Within SCAN, a (11-20) slab of AlN2Sc (P3m1) (8.3 Å film) (remark: doubtful: it includes the strain energy of another functional's geometry) is found to have a surface energy of 1.61 J/m2.
Within PET-OMat-S (machine-learned potential), a neutral nitrogen interstitial in Ag3Yb5 (Fmmm) (32-atom cell, Yb-rich) (remark: doubtful: it relaxed to a cell whose proportions differ from the given one's by over 8%) is found to have a defect formation enthalpy ΔH_f of -3.52 eV.